r2SCAN+rVV10 run on SiH2(NMe2)2 adsorbed on amorphous SiO2 with 4.1 OH per nm², adsorbed without dissociation, 0.69/nm² (remark: one small patch, and a learned potential made the glass; the surface is metastable, as it has a lower form) finished: slab deformation energy = 0.31 eV, deformation energy of the adsorbate = 0.22 eV, E_int between the deformed adsorbate and surface = -1.56 eV, nonlocal vdW term of the adsorption energy = -0.43 eV
r2SCAN+rVV10 run on Zr(NEtMe)4 adsorbed on bare C54-TiSi2(001), adsorbed without dissociation, 0.64/nm² (remark: the thin slab distorts; the surface is metastable, as it has a lower form; a bond of the surface opens) finished: slab deformation energy = 0.88 eV, deformation energy of the adsorbate = 2.63 eV, E_int between the deformed adsorbate and surface = -6.94 eV, nonlocal vdW term of the adsorption energy = -1.21 eV
r2SCAN+rVV10 run on Si2H6 adsorbed on Mo(110), with half a layer of O in threefold hollows (2×1), coverage 0.89 per nm², intact (remark: partly dissociated, with a bond stretched by over 18%) finished: slab deformation energy = 0.68 eV, deformation energy of the adsorbate = 2.80 eV, E_int between the deformed adsorbate and surface = -5.34 eV, nonlocal vdW term of the adsorption energy = -0.54 eV
r2SCAN+rVV10 run on Si(nPr)(OMe)3 adsorbed on bare Cu(111), adsorbed without dissociation, 0.67/nm² finished: slab deformation energy = 0.07 eV, deformation energy of the adsorbate = 0.12 eV, E_int between the deformed adsorbate and surface = -1.48 eV, nonlocal vdW term of the adsorption energy = -0.73 eV
r2SCAN+rVV10 run on N2H4 adsorbed on the clean Cu2O(111) surface, adsorbed without dissociation, 0.81/nm² finished: slab deformation energy = 0.42 eV, deformation energy of the adsorbate = 0.12 eV, E_int between the deformed adsorbate and surface = -2.32 eV, nonlocal vdW term of the adsorption energy = -0.21 eV, ΔZPE_ads = 0.09 eV, highest normal-mode wavenumber of the adsorbate in the harmonic approximation = 3484 1/cm
r2SCAN+rVV10 run on CH4 adsorbed on silicon (100)-(2×1) terminated with one H per dimer atom, adsorbed without dissociation, 0.85/nm² finished: slab deformation energy = 0.00 eV, deformation energy of the adsorbate = 0.00 eV, E_int between the deformed adsorbate and surface = -0.12 eV, nonlocal vdW term of the adsorption energy = -0.09 eV, ΔZPE_ads = 0.03 eV, highest normal-mode wavenumber of the adsorbate in the harmonic approximation = 3146 1/cm
r2SCAN+rVV10 run on ZnMe2 adsorbed on hydroxylated wurtzite ZnO(0001), with 5.6 bridging OH per nm², coverage 0.92 per nm², intact (remark: the slab has an unscreened polarization field; at best metastable, as a reacted form is lower in r2SCAN+rVV10; a bond of the surface opens) finished: slab deformation energy = 1.40 eV, deformation energy of the adsorbate = 1.03 eV, E_int between the deformed adsorbate and surface = -3.54 eV, nonlocal vdW term of the adsorption energy = -0.40 eV
r2SCAN+rVV10 run on HCl adsorbed on fluorinated monoclinic HfO2(-111), with 18.3 F per nm², coverage 0.76 per nm², intact (remark: the surface is metastable, as it has a lower form; a bond of the surface opens) finished: slab deformation energy = 0.28 eV, deformation energy of the adsorbate = 0.01 eV, E_int between the deformed adsorbate and surface = -0.69 eV, nonlocal vdW term of the adsorption energy = -0.17 eV, ΔZPE_ads = 0.06 eV, highest normal-mode wavenumber of the adsorbate in the harmonic approximation = 2673 1/cm
r2SCAN+rVV10 run on CH4 on unpassivated, bare Ta(110), adsorbed without dissociation, 0.81/nm² finished: slab deformation energy = 0.00 eV, deformation energy of the adsorbate = 0.00 eV, E_int between the deformed adsorbate and surface = -0.13 eV, nonlocal vdW term of the adsorption energy = -0.10 eV, ΔZPE_ads = 0.01 eV, highest normal-mode wavenumber of the adsorbate in the harmonic approximation = 3143 1/cm
r2SCAN+rVV10 run on HCl adsorbed on germanium (100)-(2×1) terminated with one H per dimer atom, adsorbed without dissociation, 0.78/nm² finished: slab deformation energy = 0.01 eV, deformation energy of the adsorbate = 0.00 eV, E_int between the deformed adsorbate and surface = -0.21 eV, nonlocal vdW term of the adsorption energy = -0.12 eV, ΔZPE_ads = 0.03 eV, highest normal-mode wavenumber of the adsorbate in the harmonic approximation = 2755 1/cm
r2SCAN+rVV10 run on SiH3Cl adsorbed on TiN(111) with a full monolayer of NH at the next N lattice sites, adsorbed without dissociation, 1.08/nm² (remark: an idealized termination) finished: slab deformation energy = 0.01 eV, deformation energy of the adsorbate = 0.00 eV, E_int between the deformed adsorbate and surface = -0.30 eV, nonlocal vdW term of the adsorption energy = -0.20 eV, ΔZPE_ads = 0.02 eV, highest normal-mode wavenumber of the adsorbate in the harmonic approximation = 2249 1/cm
r2SCAN+rVV10 run on adsorbed ClF3 on β-Ga2O3(010) after fluorination to 2.9 terminal plus 8.7 bridging F per nm², adsorbed without dissociation, 0.73/nm² (remark: the surface is metastable, as it has a lower form) finished: slab deformation energy = 0.54 eV, deformation energy of the adsorbate = 0.59 eV, E_int between the deformed adsorbate and surface = -2.58 eV, nonlocal vdW term of the adsorption energy = -0.25 eV, ΔZPE_ads = 0.04 eV, highest normal-mode wavenumber of the adsorbate in the harmonic approximation = 724 1/cm
r2SCAN+rVV10 run on ethanol vapor adsorbed on unpassivated Rh(111), adsorbed without dissociation, 1.01/nm² finished: slab deformation energy = 0.04 eV, deformation energy of the adsorbate = 0.03 eV, E_int between the deformed adsorbate and surface = -1.01 eV, nonlocal vdW term of the adsorption energy = -0.34 eV
r2SCAN+rVV10 run on MeSO3H adsorbed on Ru(0001), with a quarter layer of O in hcp hollows (2×2), coverage 0.99 per nm², intact (remark: at best metastable, as a reacted form is lower in r2SCAN+rVV10) finished: slab deformation energy = 0.06 eV, deformation energy of the adsorbate = 0.25 eV, E_int between the deformed adsorbate and surface = -1.72 eV, nonlocal vdW term of the adsorption energy = -0.41 eV
r2SCAN+rVV10 run on MoCl5 adsorbed on W(110), with half a layer of O in threefold hollows (2×1), coverage 0.88 per nm², intact (remark: at best metastable, as a reacted form is lower in r2SCAN+rVV10) finished: slab deformation energy = 0.16 eV, deformation energy of the adsorbate = 0.72 eV, E_int between the deformed adsorbate and surface = -3.32 eV, nonlocal vdW term of the adsorption energy = -0.62 eV, ΔZPE_ads = 0.01 eV, highest normal-mode wavenumber of the adsorbate in the harmonic approximation = 431 1/cm
r2SCAN+rVV10 run on OH adsorbed on fluorinated anatase TiO2(101), with 5.2 terminal F and 5.2 bridging F per nm², coverage 0.86 per nm², intact finished: slab deformation energy = 0.67 eV, deformation energy of the adsorbate = 0.00 eV, E_int between the deformed adsorbate and surface = -0.98 eV, nonlocal vdW term of the adsorption energy = -0.13 eV, ΔZPE_ads = 0.12 eV, highest normal-mode wavenumber of the adsorbate in the harmonic approximation = 3643 1/cm
r2SCAN+rVV10 run on H2S adsorbed on single-layer WS2 without a substrate, adsorbed without dissociation, 0.72/nm² finished: slab deformation energy = 0.00 eV, deformation energy of the adsorbate = 0.00 eV, E_int between the deformed adsorbate and surface = -0.16 eV, nonlocal vdW term of the adsorption energy = -0.11 eV, ΔZPE_ads = 0.03 eV, highest normal-mode wavenumber of the adsorbate in the harmonic approximation = 2696 1/cm
r2SCAN+rVV10 run on adsorbed TMA on the clean ZrN (100) facet, adsorbed without dissociation, 0.73/nm² finished: slab deformation energy = 0.16 eV, deformation energy of the adsorbate = 0.87 eV, E_int between the deformed adsorbate and surface = -3.64 eV, nonlocal vdW term of the adsorption energy = -0.49 eV
r2SCAN+rVV10 run on SiH3(NiPr2) adsorbed on an isolated graphene sheet, adsorbed without dissociation, 0.77/nm² finished: slab deformation energy = 0.00 eV, deformation energy of the adsorbate = 0.00 eV, E_int between the deformed adsorbate and surface = -0.54 eV, nonlocal vdW term of the adsorption energy = -0.38 eV
r2SCAN+rVV10 run on HCl on fluorinated α-Al2O3(0001) with 15.3 bridging F/nm², adsorbed without dissociation, 0.73/nm² finished: slab deformation energy = 0.00 eV, deformation energy of the adsorbate = 0.00 eV, E_int between the deformed adsorbate and surface = -0.15 eV, nonlocal vdW term of the adsorption energy = -0.09 eV, ΔZPE_ads = 0.02 eV, highest normal-mode wavenumber of the adsorbate in the harmonic approximation = 2961 1/cm
r2SCAN+rVV10 run on SOCl2 on clean monoclinic ZrO2(-111), adsorbed without dissociation, 0.75/nm² (remark: at best metastable, as a reacted form is lower in r2SCAN+rVV10) finished: slab deformation energy = 1.33 eV, deformation energy of the adsorbate = 1.13 eV, E_int between the deformed adsorbate and surface = -3.70 eV, nonlocal vdW term of the adsorption energy = -0.37 eV, ΔZPE_ads = 0.03 eV, highest normal-mode wavenumber of the adsorbate in the harmonic approximation = 1033 1/cm
r2SCAN+rVV10 run on SiH3(NMe2) adsorbed on bare NiAl(110), adsorbed without dissociation, 1.08/nm² finished: slab deformation energy = 0.53 eV, deformation energy of the adsorbate = 2.10 eV, E_int between the deformed adsorbate and surface = -4.60 eV, nonlocal vdW term of the adsorption energy = -0.47 eV
r2SCAN+rVV10 run on H2O bound to hydroxylated bixbyite-phase In2O3(111), areal density of bridging OH 3.4/nm², adsorbed without dissociation, 0.56/nm² finished: slab deformation energy = 0.18 eV, deformation energy of the adsorbate = 0.10 eV, E_int between the deformed adsorbate and surface = -1.43 eV, nonlocal vdW term of the adsorption energy = -0.13 eV, ΔZPE_ads = 0.11 eV, highest normal-mode wavenumber of the adsorbate in the harmonic approximation = 3740 1/cm
r2SCAN+rVV10 run on HNMe2 adsorbed on amorphous Si3N4 with 4.3 NH2 and 4.3 NH per nm², adsorbed without dissociation, 0.86/nm² (remark: one small patch, and a learned potential made the glass; the surface is metastable, as it has a lower form) finished: slab deformation energy = 0.61 eV, deformation energy of the adsorbate = 0.04 eV, E_int between the deformed adsorbate and surface = -1.46 eV, nonlocal vdW term of the adsorption energy = -0.32 eV
r2SCAN+rVV10 run on Ti(OMe)4 adsorbed on bare Ir(111), adsorbed without dissociation, 0.98/nm² finished: slab deformation energy = 0.27 eV, deformation energy of the adsorbate = 2.75 eV, E_int between the deformed adsorbate and surface = -5.59 eV, nonlocal vdW term of the adsorption energy = -1.06 eV
r2SCAN+rVV10 run on Hf(OEt)4 adsorbed on Si0.5Ge0.5(100)-(2×1), with one H on each dimer atom, adsorbed without dissociation, 0.41/nm² (remark: one random arrangement of the alloy; at best metastable, as a reacted form is lower in r2SCAN+rVV10) finished: slab deformation energy = 0.02 eV, deformation energy of the adsorbate = 0.06 eV, E_int between the deformed adsorbate and surface = -0.79 eV, nonlocal vdW term of the adsorption energy = -0.56 eV
r2SCAN+rVV10 run on (benzene)(1,3-cyclohexadiene)ruthenium adsorbed on bare β-Mo2N(001), coverage 0.69 per nm², intact (remark: partly dissociated, with a bond stretched by over 18%; the surface is metastable, as it has a lower form) finished: slab deformation energy = 1.05 eV, deformation energy of the adsorbate = 5.67 eV, E_int between the deformed adsorbate and surface = -9.78 eV, nonlocal vdW term of the adsorption energy = -1.19 eV
r2SCAN+rVV10 run on O3 on an unsupported h-BN monolayer, adsorbed without dissociation, 0.74/nm² finished: slab deformation energy = 0.00 eV, deformation energy of the adsorbate = 0.00 eV, E_int between the deformed adsorbate and surface = -0.26 eV, nonlocal vdW term of the adsorption energy = -0.13 eV, ΔZPE_ads = 0.02 eV, highest normal-mode wavenumber of the adsorbate in the harmonic approximation = 1191 1/cm
r2SCAN+rVV10 run on HexSH adsorbed on bare θ-TaN(0001), ending in Ta, adsorbed without dissociation, 1.12/nm² (remark: the surface is metastable, as it has a lower form; at best metastable, as a reacted form is lower in r2SCAN+rVV10) finished: slab deformation energy = 0.06 eV, deformation energy of the adsorbate = 0.10 eV, E_int between the deformed adsorbate and surface = -2.93 eV, nonlocal vdW term of the adsorption energy = -0.66 eV
r2SCAN+rVV10 run on atomic H/IrO2(110), clean surface, coverage of 0.83 nm⁻² (remark: the thin slab distorts) finished: slab deformation energy = 0.26 eV, E_int between the deformed adsorbate and surface = -4.08 eV, nonlocal vdW term of the adsorption energy = -0.03 eV, ΔZPE_ads = 0.31 eV, highest normal-mode wavenumber of the adsorbate in the harmonic approximation = 3655 1/cm
r2SCAN+rVV10 run on CF2* on hexagonal La2O3(0001) hydroxylated to 10.0 OH per nm², adsorbed without dissociation, 0.83/nm² (remark: one of several forms of this termination; the surface is metastable, as it has a lower form; at best metastable, as a reacted form is lower in r2SCAN+rVV10; a bond of the surface opens) finished: slab deformation energy = 0.91 eV, deformation energy of the adsorbate = 0.53 eV, E_int between the deformed adsorbate and surface = -3.21 eV, nonlocal vdW term of the adsorption energy = -0.23 eV, ΔZPE_ads = 0.07 eV, highest normal-mode wavenumber of the adsorbate in the harmonic approximation = 1071 1/cm
r2SCAN+rVV10 run on WF6 adsorbed on the clean GaAs(110) surface, adsorbed without dissociation, 0.74/nm² finished: slab deformation energy = 0.28 eV, deformation energy of the adsorbate = 1.42 eV, E_int between the deformed adsorbate and surface = -2.28 eV, nonlocal vdW term of the adsorption energy = -0.36 eV